Simulation summary

* PbSnS2 (P3m1, #156), gold substituting for lead (Au_Pb), 1 in 9: r2SCAN+rVV10 a 3.954 angstrom, lattice parameter c 7.808 angstrom, average distance from the dopant site to its 3 nearest neighbors 2.453 angstrom, per-atom volume change ΔV/V_0 -1.418 %
* PtPd6Ag (P4/mmm, #123): r²SCAN a 3.930 angstrom, lattice parameter c 7.905 angstrom, D_calc 12.81 g/cc, mean NN distance 2.771 angstrom, average bond length from Ag to its 12 closest atoms 2.797 angstrom
* VPt5Ni6 (Immm, #71): GGA-PBEsol a 3.735 angstrom, b 7.137 angstrom, lattice parameter c 11.29 angstrom, D_calc 15.21 g/cc, mean NN distance 2.552 angstrom, min. internuclear distance 2.509 angstrom
* Co2NiCuAl4 (Pmm2), Rh substituting for Co (site 1 of 2), 1 in 8: r²SCAN a 2.839 angstrom, b 4.085 angstrom, lattice parameter c 8.211 angstrom, average distance from the dopant site to its 8 nearest neighbors 2.531 angstrom, per-atom volume change ΔV/V_0 1.201 %
* Zr3N4 (R-3m, #166): r²SCAN a 3.432 angstrom, lattice parameter c 25.36 angstrom
* PtCu3 (Pm-3m, #221), calcium substituting for copper (Ca_Cu), 1 in 24: r²SCAN a 3.721 angstrom, average distance from the dopant site to its 12 nearest neighbors 2.742 angstrom, per-atom volume change ΔV/V_0 3.081 %
* RhCoCu2Al6 (P3m1, #156), germanium substituting for aluminum (Ge_Al) (next to 6 Al, 1 Co, 1 Cu and 3 Rh), 1 in 18: GGA-PBEsol a 4.066 angstrom, lattice parameter c 10.03 angstrom, average distance from the dopant site to its 11 nearest neighbors 2.739 angstrom, per-atom volume change ΔV/V_0 -0.177 %
* BaCuGe3 (I4mm): r²SCAN a 4.550 angstrom, lattice parameter c 10.23 angstrom